Computed values

## Ru(0001) slab with an ordered (2×2) overlayer of O adatoms in threefold hcp positions (¼ monolayer), Cl atom (bonded to Mo; one of 2 alike) of intact adsorbed MoOCl4, adsorbate coverage of 0.99 per nm²
PBEsol ΔSCF on r2SCAN+rVV10 geometries results
remark: not checked against measurements; at best metastable, as a reacted form is lower
Cl 2p3/2 CLS vs. Mo-bonded Cl in gas-phase MoOCl4 (WF of the adsorbate-free surface added): -2.88 eV